Substitutional In in fcc Ti (1 out of 27) was studied in DFT-PBE, where its D(E) averaged from about 0.4 eV below to about 0.4 eV above EF equals 1.581 states/eV per atom.
Within DFT-r2SCAN, the (110) surface of LiGaSe2 (I-42d, No. 122) (4.2 Å slab) is found to have an electron affinity of 3.36 eV.
Within r²SCAN+D3(BJ), HfPt2S6 (P-31m, No. 162) is found to have a cell parameter a of 6.050 Å, a unit-cell edge length c of 5.889 Å, a mass per unit volume of 6.769 g/cm³, a mean nearest-neighbor separation of 2.416 Å and an avg. interlayer spacing of 5.888 Å.
The (001) surface of Li4PH (I41/a, No. 88) (6.0 Å slab) was studied in WC, where its ionization potential (IP) equals 3.38 eV.
A neutral S-site vacancy in marcasite FeS2 (Pnnm, No. 58) (24-site supercell) was studied in DFT-r2SCAN, where its average outward relaxation of the first-neighbor shell around the defect equals -0.009 Å and its maximum host-atom displacement equals 0.238 Å.
The (100) surface of alpha-cristobalite-like CO2 (8.1 Å slab) was studied in DFT-PBEsol, where its ionization potential (IP) equals 8.32 eV.
The (001) surface of rutile MgF2 (P42/mnm, No. 136) (7.5 Å slab) was studied in DFT (LDA), where its ionization potential (IP) equals 7.99 eV.
Within SevenNet-0 (machine-learned potential), zircon-type HfSiO4 is found to have a formation enthalpy of -3.23 eV atom⁻¹. Experimentally, HfSiO4 (I41/amd) has a formation enthalpy of -3.5422 eV/atom (hafnon (zircon structure), 298 K, drop solution calorimetry).
A neutral Ni-on-Si antisite in Co3NiSi8 (Pm-3m) (24-atom cell) was studied in DFT-PBE, where its D(E) averaged from about 0.4 eV below to about 0.4 eV above EF equals 0.409 states/eV per atom.
Within r²SCAN+D3(BJ)-ATM, Cu5Ag3 (I4/mmm, No. 139) is found to have a formation enthalpy of 0.14 eV atom⁻¹.
A two-dimensional crystal of Hf3Se5Te (R3, No. 146) (layer count 2) was studied in PBE+D3(BJ), where its mean nearest-neighbor separation equals 2.692 Å, its out-of-plane distance between the outermost atoms equals 9.682 Å and its avg. interlayer spacing equals 6.246 Å.
Within DFT (LDA), the (010) surface of TaW (Cmme, No. 67) (9.2 Å slab) is found to have an E_vac − EF of 5.07 eV.
Within DFT-PBEsol, In3Al2PAs4 (R3m, No. 160) is found to have a calculated direct gap Eg,dir of 0.193 eV.
Within SevenNet-l3i5+D3(BJ) (machine-learned potential), AlInO3 (R3c, No. 161) is found to have an elastic modulus C44 of 89.82 GPa, an ω_max(Γ) of the simulation cell of 689.3 1/cm, a Poisson's ratio νH in the Hill approximation of 0.264, a longitudinal sound speed in the polycrystalline material of 7.051 km/s, an aggregate shear-wave velocity VS of 3.993 km/s and an elastic Debye temperature θD of 606.9 K.
A two-dimensional crystal of W2Mo2S5Se3 (Cm, No. 8) (1 layer thick) was studied in HSE06@PBE (remark: doubtful), where its electron affinity equals 3.43 eV.
A N atom occupying an O lattice site (site 3 of 3) in Ta2O5 (Cmmm, No. 65) (20% N doping, +0.8% biaxial strain in the (001) plane) was studied in DFT-PBE (remark: doubtful), where its cell spin magnetic moment equals 0.143 μ_B and its max. atomic spin moment ms equals 0.075 μ_B.
Within HSE06@PBE, a sheet of In3GaSe4 (Cm) (1 layer) (remark: doubtful) is found to have an ionization potential (IP) of 6.32 eV.
The (100) surface of ThCo2As2 (P4/nmm, No. 129) (6.2 Å slab) was studied in DFT-PBEsol, where its total magnetic moment per atom equals 0.07 μB/atom.
Within DFT-HSE06, a sheet of GeS2 is found to have an ionization potential (IP) of 6.43 eV.
CuZn (R-3m, No. 166) was studied in PBEsol+D3(BJ), where its D(E) averaged from about 0.4 eV below to about 0.4 eV above EF equals 0.271 states/eV per atom.
The neutral S self-interstitial in NbSF2 (P4/mmm, No. 123) (32-site supercell) was studied in DFT-PBE (remark: doubtful), where its D(E) averaged from about 0.4 eV below to about 0.4 eV above EF equals 0.433 states/eV per atom.
Within DFT-PBEsol, the (010) surface of TiIrSi (Pnma) (5.8 Å film) is found to have a surface energy σ of 2.72 J m-2.
A neutral Ta-site vacancy (8-fold site) in γ-Ta5Si3 (32-atom cell, Ta-rich growth conditions) was studied in DFT-PBE (remark: doubtful: it includes the strain energy of another functional's geometry), where its defect formation enthalpy ΔHf equals 1.42 eV.
The (001) surface of WAl12 (Im-3, No. 204) (7.6 Å slab) was studied in DFT-PBEsol, where its calculated band gap equals 0.00 eV.
A Zn atom occupying a Ni lattice site (next to 4 Co, 4 Mn and 4 Ni) in Mn2Co3Ni3 (P-4m2, No. 115) (16.7% Zn doping) was studied in vdW-DF-cx, where its D(E) averaged from about 0.4 eV below to about 0.4 eV above EF equals 1.285 states/eV per atom, its near-EF spin polarization equals 28.58 %, its cell spin magnetic moment equals 15.05 μ_B and its max. atomic spin moment ms equals 2.668 μ_B.
Within DFT-PBEsol, the (101) surface of AgAu (P4/mmm, No. 123) (9.4 Å slab) (remark: doubtful: the k-mesh, or the interpolation on it, may be too coarse) is found to have an E_vac − EF of 5.01 eV.
The (110) surface of HfZrN2 (P4/mmm, No. 123) (11.3 Å slab) was studied in DFT-PBEsol, where its D(E) averaged from about 0.2 eV below to about 0.2 eV above EF equals 0.316 states/eV per atom.
Within DFT-PBEsol, the (10-10) surface of InVC2 (P63mc, No. 186) (8.9 Å slab) is found to have an ionization potential (IP) of 4.93 eV.
The (100) surface of HfTiGeSi3 (C2, No. 5) (8.6 Å slab) was studied in DFT-r2SCAN, where its E_vac − EF equals 4.11 eV.
ScGa3Al2N6 (Cm, No. 8) was studied in DFT-r2SCAN, where its cell parameter a equals 11.70 Å, its b lattice parameter equals 3.212 Å and its unit-cell edge length c equals 7.620 Å.
A (10-10) film of ZnS (about 13 Å thick, with Se for the outermost S) was studied in DFT-PBEsol, where its calculated direct gap Eg,dir equals 1.666 eV.
Within DFT-r2SCAN, the (110) surface of TiNbRuAl2 (I4mm, No. 107) (4.3 Å slab) is found to have a surface energy σ of 1.83 J m-2.